First-principles data

Task: estimate the DD-r2SCAN result for C on O's site in monoclinic HfO2 [P21/c] (on the O site with 4 Hf neighbours at a mean 2.20 Å, net spin 1 μB at charge +1 and 0 μB at charge 0, in a metastable form at charge +1) (remark: one charge is never the lowest (negative U); the host also self-traps holes; such barriers missed their lab check, and real ones can be far lower).
Answer: classical barrier for hole capture at charge state 0 (configuration-coordinate diagram) 1.00 eV and Marcus activation energy for hole capture by the defect in charge state 0 0.89 eV

Task: estimate the HSE06 result for a Mn_Ga-V_Ga pair in gallium nitride (N↑ − N↓ equivalent to 4 μB at q = +1 and 5 μB at q = 0) (remark: the spin is unsure; a lower electronic state was found; from an extrapolated curve; such barriers missed their lab check, and real ones can be far lower).
Answer: electron capture barrier Eb (classical, CCD, initial charge state q = +1) 0.71 eV and classical barrier for hole capture at charge state 0 (configuration-coordinate diagram) 0.05 eV